Computed values

BaPb3Ga4O10 [P1, No. 1] / r2SCAN meta-GGA / total (electronic + ionic) dielectric constant: 28.1
NbRh2Al3 [P4/mmm], +2% biaxial strain in the (001) plane / OFR2 / V/N: 14.5 Å3/atom
Rh3Pt3Au2Zn4 [I4/mmm, No. 139], -2.4% uniaxial strain along [001], other dimensions held / SevenNet-0 (machine-learned potential) / lowest optical phonon frequency at Γ (imaginary shown as negative): 61.87 1/cm
Hg2PtCu3 [P-3m1] / HSE06 hybrid DFT (remark: without LO-TO splitting) / ω_max(Γ): 169 1/cm
Li2MgGeTe4 [I-4, No. 82], +2% biaxial strain in the (001) plane / r2SCAN meta-GGA / total (electronic + ionic) dielectric constant: 8.5
K2Li2ThO4 [C2/m] / HLE16 (remark: doubtful) / conduction-band effective mass: 9.04 m_e
TaNbMn [Imma, No. 74] / HSE06 hybrid DFT (remark: doubtful: it relaxed to a cell whose proportions differ from the given one's by over 8%; without LO-TO splitting) / ω_max(Γ): 353 1/cm
ordered Mg0.5Zn0.5Te [P-4m2, No. 115], -0.75% biaxial strain in the (001) plane / PET-OMAD-S+D3(BJ) (machine-learned potential) / V/N: 29.2 Å3/atom